m-zirconia, Si-for-Zr substitution complexed with a Nb-for-Zr substitution, charge 0, spin 1/2, about C1 symmetry, nucleus: Zr with 7 O at 2.03 to 2.31 Å, 3.94 Å from the atom with the most spin
functional: hybrid DFT (HSE06)
remark: hardly checked against measurements for such a metal; the isotropic part is numerically unsure by about 3 MHz; the isotropic part lacks core polarization
isotropic ⁹¹Zr hyperfine coupling a: -6.01 MHz

HfZrO4 (HZO) (Pc), O vacancy complexed with a Mg-for-Hf substitution, polar orthorhombic phase, Hf and Zr in alternate (001) planes, charge -1, spin 1/2, on the O site with 2 Hf and 1 Zr at a mean 2.11 Å, about C1 symmetry, nucleus: Zr with 7 O at 2.04 to 2.28 Å, 3.54 Å from the atom with the most spin
functional: DD-PBE0 on HSE06 geometries
remark: the isotropic part is numerically unsure by about 3 MHz; the isotropic part lacks core polarization
isotropic ⁹¹Zr hyperfine coupling a: -13.3 MHz